Calculated properties

| Crystal | Space group | Functional | Formation energy [eV per atom] |
|---|---|---|---|
| ScBiBr$_{6}$ | C2, #5 | r2SCAN+rVV10 | -1.38 |
| InZn$_{4}$Ba$_{5}$ | P4/mmm, #123 | r²SCAN | -0.23 |